[r²SCAN+U+rVV10] K₃Na₃CuBr₈ (C2/m): Cu–Br nearest-neighbor distance = 2.48 angstrom, Na–Br nearest-neighbor distance = 2.92 angstrom, K–Br nearest-neighbor distance = 3.18 angstrom